Relaxed structures from a DFT study of these cases:
- rock-salt SrO with 1 Ba for Sr in 16 formula units; stress-free
- rock-salt BaO; stress-free

They can include metastable forms, forms that only their symmetry keeps from distorting, and reference structures, such as a clean host or a free molecule. Many lattices were held, and may come from another functional. Learned potentials proposed many of the starting structures, and made any amorphous part.

A crystal, started in the rock salt structure (BaSr15O16), relaxed in PBEsol with the lattice free:
{"group": "Im-3m", "cell": {"a": 10.301}, "sites": [["Ba", "2a", 0, 0, 0], ["O", "8c", 0.25, 0.25, 0.25], ["O", "12d", 0, 0.25, 0.5], ["O", "12e", 0, 0, 0.2571], ["Sr", "6b", 0, 0, 0.5], ["Sr", "24h", 0, 0.2514, 0.2514]]}

A crystal, started in the rock salt structure (BaSr15O16), relaxed in r2SCAN+rVV10 with the lattice free:
{"group": "Im-3m", "cell": {"a": 10.336}, "sites": [["Ba", "2a", 0, 0, 0], ["O", "8c", 0.25, 0.25, 0.25], ["O", "12d", 0, 0.25, 0.5], ["O", "12e", 0, 0, 0.2574], ["Sr", "6b", 0, 0, 0.5], ["Sr", "24h", 0, 0.2515, 0.2515]]}

A crystal, started in the rock salt structure (BaSr15O16), relaxed in LDA with the lattice free:
{"group": "Im-3m", "cell": {"a": 10.189}, "sites": [["Ba", "2a", 0, 0, 0], ["O", "8c", 0.25, 0.25, 0.25], ["O", "12d", 0, 0.25, 0.5], ["O", "12e", 0, 0, 0.2573], ["Sr", "6b", 0, 0, 0.5], ["Sr", "24h", 0, 0.2514, 0.2514]]}
